{"compound": "gallium nitride (GaN)", "system": "Ca-for-Ga substitution (CaGa), charge +1, spin 1, about Cs symmetry, nucleus: Ga with 4 N at 1.94 to 1.95 Å, 4.68 Å from the atom with the most spin, mean of 2 alike", "method": "PBEsol on HSE06 geometries", "net spin on the atom (in its Voronoi cell) [electrons]": 0.002}
{"compound": "InGaZnO4 (R3m) doped with thallium to 7.7×10²⁰ atoms/cm³ (6.25% of the zinc sites)", "system": "non-SOC calculation, crystal with distinct Ga and Zn layers, ordered array of charge-neutral dopants, undoped lattice constants from r2SCAN", "method": "LAK on r²SCAN geometries", "remark": "not checked against measurements", "Fermi level above the conduction band edge (undoped host with as many electrons in rigid bands) [eV]": 0.971, "density of states at the Fermi level (undoped host with as many electrons in rigid bands) [per eV per cm³]": 1.5e+21}
{"compound": "a-In-Ga-O (cation ratio In:Ga = 1:1)", "system": "H atom (neighbours Ga at 1.61 Å (which has 3 O), In at 2.14 Å (5 O); nearest O at 2.39 and 2.48 Å) at an O vacancy holding one H (charge -1; as H on metal; the missing O was bonded to 3 In and 1 Ga; nearest metals Ga at 1.9 Å, In at 2.4 Å, In at 2.6 Å, In at 2.7 Å and In at 3.1 Å)", "method": "r²SCAN", "remark": "such values missed their lab check, which had only other elements; a learned potential made the glass; it may ionize in a larger cell; metals trap two of the electrons, and in HSE06 such forms are almost never as stable as charge +1; includes a lasting rearrangement of the glass", "quadrupole coupling C_Q of ²H [MHz]": 0.062, "field-gradient asymmetry η": 0.46}
{"compound": "gaseous ZnCl2(NH3)", "system": "name: amminedichlorozinc", "method": "binary-encounter-Bethe (BEB) theory on Hartree-Fock orbitals with an ωB97M-V threshold", "remark": "not checked against measurements", "electron-impact ionization rate coefficient (Maxwellian electrons, kT = 2 eV) [m³/s]": 2.9e-16}
{"compound": "Si2Cl6* → SiCl2SiCl3* + Cl* on the Si-terminated Mo5Si3(110) surface", "method": "harmonic transition-state theory on optB88-vdW//rev-vdW-DF2", "remark": "the same calculation in rev-vdW-DF2 missed its lab check on barriers", "log10 of the forward rate constant in s⁻¹ (200 °C)": 8.9, "log10 of the forward rate constant in s⁻¹ (300 °C)": 9.4, "log10 of the forward rate constant in s⁻¹ (400 °C)": 9.8, "log10 of the backward rate constant in s⁻¹ (300 °C, per site at unit coverages)": -6.3, "log10 of the reaction probability per collision from the gas (300 °C)": -1.8}
{"compound": "C substituting for Si at the Σ3 (111)[1-10] symmetric tilt grain boundary in diamond-cubic Si", "system": "charge state 0, single solute atom in a 1.16 nm² boundary cell", "method": "GGA-PBEsol", "remark": "not checked against measurements", "segregation energy from a substitutional site in bulk Si (negative if bound) (most stable site) [eV]": 0.17}
{"compound": "baddeleyite-type HfO2", "system": "Sn-F pair (SnHf–FO), charge 0, spin 1/2, on the O site with 3 Hf at a mean 2.08 Å, about C1 symmetry, nucleus: O with 2 Hf at 2.04 to 2.06 Å and 1 Sn at 2.15 Å, 2.15 Å from the atom with the most spin", "method": "r²SCAN on HSE06 geometries", "remark": "this charge is never the stable one", "quadrupole coupling eQVzz/h of ¹⁷O [MHz]": 1.20, "net spin on the atom (in its Voronoi cell) [electrons]": 0.056}
{"compound": "single interstitial Zn atom in a-ZrSiO4", "system": "q = +1 e, Fermi level in mid-gap, arithmetic mean over the global-minimum sites of the cells", "method": "DD-PBE0 on r²SCAN geometries", "remark": "not checked against measurements; a learned potential made the glass; charge or spin leaves the guest in some cells", "solution energy (against a free Zn atom) [eV]": -0.85}
{"compound": "c-BN", "system": "vacancy-C pair (VB–CN), charge 0, spin 1, about C3v symmetry, nucleus: B with 4 N at 1.53 to 1.58 Å, 1.53 Å from the atom with the most spin, mean of 6 alike", "method": "DD-PBE0 on HSE06 geometries", "isotropic ¹¹B hyperfine coupling a [MHz]": -7.51, "axial ¹¹B hyperfine coupling b (A∥ = a + 2b) [MHz]": 1.44, "net spin on the atom (in its Voronoi cell) [electrons]": -0.003}
{"compound": "the gas-phase protolysis NbH3Cp2 + HCl → NbH2Cp2Cl + H2", "method": "PW6B95-D3(BJ)//ωB97X-D3(BJ)", "remark": "the same calculation in ωB97M-V missed its lab check on transition metals' reaction enthalpies", "reaction enthalpy at 298 K [kJ/mol]": -72.8}
{"compound": "amorphous In-Ga-Zn oxide (In:Ga:Zn = 1:2:1)", "system": "Zn atom (bonded to 4 O; 2.89 Å from the defect) at an O vacancy (charge 0; the missing O was bonded to 1 In and 2 Ga; nearest metals Ga at 1.5 Å, Ga at 1.6 Å, In at 2.3 Å, Zn at 2.9 Å and Zn at 2.9 Å)", "method": "r²SCAN", "remark": "such values missed their lab check; a learned potential made the glass", "quadrupole coupling C_Q of ⁶⁷Zn [MHz]": 16.8, "field-gradient asymmetry η": 0.20}
{"compound": "In-Ga-Zn oxide (amorphous, 2:3:1 metal atomic ratio)", "system": "11 O atoms (those within 4 Å of the defect) at an O vacancy holding one H (charge -1; as H on metal; the missing O was bonded to 2 In, 1 Ga and 1 Zn; nearest metals In at 2.1 Å, Zn at 2.1 Å, Ga at 2.3 Å, In at 2.9 Å and Ga at 3.4 Å)", "method": "r²SCAN", "remark": "not checked against measurements; a learned potential made the glass; it may ionize in a larger cell; metals trap two of the electrons, and in HSE06 such forms are almost never as stable as charge +1; without the cell's charged background, about 0.2 eV higher per unit of positive charge", "mean initial-state O 1s binding-energy shift (relative to the same atoms without the defect) [eV]": 0.09}
{"compound": "TaH2Br3 + AlH3 → TaH3Br2 + AlH2Br (gas-phase ligand exchange)", "method": "transition-state theory with Eckart tunneling on r²SCAN-D4//ωB97X-D3(BJ)", "remark": "not checked against measurements; in ωB97M-V at 300 °C it's limited by collisions, so only an upper bound; overstated, as the saddle lies below the reactants; the pair may be trapped as a complex", "log10 of the rate constant in cm³ molecule⁻¹ s⁻¹ (100 °C, high-pressure limit)": -9.4, "log10 of the rate constant in cm³ molecule⁻¹ s⁻¹ (200 °C, high-pressure limit)": -9.3, "log10 of the rate constant in cm³ molecule⁻¹ s⁻¹ (300 °C, high-pressure limit)": -9.3, "log10 of the rate constant in cm³ molecule⁻¹ s⁻¹ (400 °C, high-pressure limit)": -9.3}
{"compound": "pristine wurtzite ZnO(10-10)", "system": "etch step CH2F2(g) → CH2F (on 1 O and 1 Zn) + F (on 1 Zn), with the surface's Zn-O formed, and Zn-O parted (CH2F2 breaking its C-F bond), simulation box with 1.34 nm² in-plane area", "method": "rev-vdW-DF2//r²SCAN+rVV10", "remark": "not checked against measurements", "activation barrier (from the adsorbed state) [eV]": 1.35, "transition-state energy (relative to the separated reactants) [eV]": 0.84, "reverse barrier [eV]": 2.22}
{"compound": "InAl3As4", "space_group": "P-43m", "system": "Co on Al's site, an ordered alloy, with the pure elements as reservoirs", "method": "rev-vdW-DF2 with HSE06 band edges", "remark": "not checked against measurements", "formation energy with Fermi level in mid gap [eV]": 2.13, "most stable charge with Fermi level in mid gap [e]": -1}
{"compound": "Al2O3/Ge(001)", "system": "O atom (bonded to 3 Al at 1.70 to 1.87 Å; 2.5 Å from the defect's centre; 3.1 Å into the amorphous Al2O3 from the interface) at an O vacancy (charge 0; 3.5 Å into the amorphous Al2O3 from the interface) in a stack", "method": "r²SCAN ΔSCF on HSE06 geometries", "remark": "atoms' shifts narrowly missed their lab check; one small model of the interface", "core-level O 1s binding-energy shift (relative to the mean line inside the amorphous Al2O3 without the defect) [eV]": -0.66}